Calculated properties

| Crystal | Symmetry | Case | expt. | Functional | Result |
|---|---|---|---|---|---|
| monoclinic LaV$_3$O$_9$ (001) | P2$_1$/m | - | - | DFT (r2SCAN) | surface energy 0.4 J/m² |
| tetragonal Cs$_5$AgO$_2$Te | P4/mmm | - | - | DFT (r2SCAN) | shear modulus 8 GPa; Young's modulus 21 GPa |
| monoclinic Li$_3$AuBi | P2$_1$/m | - | - | DFT (r2SCAN) | volume 18 Å³ per atom |
| rhombohedral Ru$_5$ZnSi$_4$ | R-3m | double counting: fixed, bands: pbesol, kelvin: 600 | - | PBEsol+DMFT at 600 K with a fixed double counting | magnetic ions' share of the states at the poorer edge of the gap by DMFT, taken as 0 if there is no gap or a wide band sets it 0.00 % |
| Ti6GeN | R-3m | - | - | DFT (r2SCAN) | density 5.10 g/cm³; energy above competing phases 84 meV/atom; cohesive energy 5.31 eV/atom; states at Fermi level 0.44 per eV per atom |
| ZrIrSi | Pnma | (210) surface | - | DFT (r2SCAN) | work function 4.4 eV |
| monoclinic TiTa$_5$C$_3$ (20-1) | C2/m | - | - | DFT (r2SCAN) | surface energy 3.0 J/m² |
| tetragonal HfNb$_2$H$_4$ | I4$_1$/a | - | - | DFT (r2SCAN) | bulk modulus 169 GPa |
| tetragonal CaAg$_4$Al$_2$ | I4/mmm | - | - | DFT (r2SCAN) | bulk modulus 87 GPa |
| tetragonal Ge$_3$Se$_4$ | I-42m | - | - | r2SCAN+rVV10 | net magnetic moment 0.0 μB per atom |
| monoclinic LaSnF$_7$ | P2$_1$/c | - | - | DFT (r2SCAN) | density 4.39 g/cm³; energy above competing phases -57 meV/atom; cohesive energy 5.00 eV/atom |
| Zr4SiC3 | P63/mmc | - | - | DFT (r2SCAN) | volume 15 Å³ per atom |
| monoclinic CrP$_3$O$_9$ | Cc | - | - | hybrid DFT (HSE06) | computed band gap 5.1 eV |
| monoclinic Sr$_2$ScF$_7$ | P2$_1$/c | - | - | hybrid DFT (HSE06) | computed band gap 9.0 eV |
| L12 NiPt$_3$ | - | - | - | DFT (r2SCAN) | computed band gap 0.0 eV |
| 6H-Ba$_3$Cr$_2$WO$_9$ (11-20) | P6$_3$/mmc | - | - | DFT (r2SCAN) | ionization potential 4.7 eV |
| rock-salt NaCl | Fm-3m | (110) surface | NaCl (Fm-3m): surface energy 0.3 J/m² (single crystal) | r2SCAN+rVV10 | surface energy 0.4 J/m² |
| trigonal Tl$_2$BaTe$_2$ | P-3m1 | - | - | r2SCAN+rVV10 | formation energy -1.0 eV per atom |
| monoclinic P$_2$Cl$_4$ | P2$_1$/c | - | - | DD-RSH-CAM | computed band gap 4.0 eV |
| double perovskite Cs2AgInF6 | Fm-3m | - | - | a photovoltaic cell's simulation (drift-diffusion, with HSE06's gap and AMSET on r2SCAN's bands) | cell efficiency under the lamp 0 % |
| K2NaAlO3 | C2/m | - | - | DFT (r2SCAN) | net magnetic moment 0.0 μB per atom |
| monoclinic LiAgGaF$_5$ | C2/c | - | - | DFT (r2SCAN) | volume 13 Å³ per atom |
| stannite-type Cu$_2$MgSnS$_4$ | - | - | - | DFT (r2SCAN) | bulk modulus 71 GPa |
| monoclinic Ca$_4$Al$_2$Si$_2$O$_{11}$ | C2 | compare: mixture | - | LDA against the same mixture relaxed again | energy in LDA above the mixture of its competing phases -6 meV per atom |
| rhombohedral Ba$_4$N$_2$HBr | R-3m | - | - | hybrid DFT (HSE06) | computed band gap 2.0 eV |
| tetragonal Cr$_3$GaN | P-4m2 | - | - | DFT (r2SCAN) | density 6.35 g/cm³; energy above competing phases 45 meV/atom; cohesive energy 3.97 eV/atom; states at Fermi level 0.48 per eV per atom |
| YMoFe11 | Imm2 | (011) surface | - | DFT (r2SCAN) | surface energy 2.1 J/m² |
| tetragonal Zn$_2$SiTe$_4$ | I-42m | - | - | hybrid DFT (HSE06) | computed least direct gap 2.30 eV; computed band gap with spin-orbit coupling 1.67 eV |
| cubic Gd$_2$CdSe$_4$ | Fd-3m | - | - | hybrid DFT (HSE06) | computed least direct gap 1.40 eV |
| VO | Pmmn | - | - | spin-polarised G₀W₀@HSE06 (with PBEsol+U's spin-orbit coupling added) | splitting of the conduction edge between the spins by G0W0 from HSE06 with spin-orbit coupling 0.00 eV; band gap by G0W0 from HSE06 with spin-orbit coupling 3.29 eV; margin from the conduction edge up to the lowest empty d level by G0W0 from HSE06 with spin-orbit coupling 0.42 eV |
| monoclinic SrIn$_2$I$_8$ | C2/m | - | - | hybrid DFT (HSE06) | computed band gap 2.7 eV |
| cubic Sc$_2$Pd (331) | Fd-3m | - | - | DFT (r2SCAN) | surface energy 1.5 J/m² |